Calculated properties

- tantalum(III) nitride (TaN) (P-6m2), cleavage fracture on a (10-10) plane decorated with Mo_Ta substitutional defects, WC-type structure, 2.95 Mo per nm² or 1 per 4 primitive surface cells, neutral cell, cleaved between planes 1.70 Å apart, N-terminated on one side and Ta-terminated on the other: RPBE on rescaled r2SCAN geometries (remark: not checked against measurements; may be of another magnetic state; the clean faces are a reconstruction, which may need heat to form) segregation energy per Mo atom from the bulk to the relaxed fracture surface (negative for an embrittler) 0.00 eV, relative change in relaxed work of separation with respect to the pure crystal 0.0 %, relaxed cleavage energy (sum over both faces) 2.91 J m-2